We ran ωB97M-V with measured sublimation enthalpies on Mo(s) formation from Mo(CH2CHCHCH2)3(g) and 24 N2O(g) with 12 CO2(g), 9 H2(g) and 24 N2(g) as by-products (remark: this method missed its lab check) and found that its ΔH_rxn(298 K) is -74.12 eV.
When the reaction Ru(acac)2(CO)2(g) + 2 H2(g) → Ru(s) + 9/2 C2H4(g) + 3 CO2(g) (acac: acetylacetonate) is calculated with CCSD(T) with measured sublimation enthalpies, the ΔH_rxn(298 K) is 1.55 eV.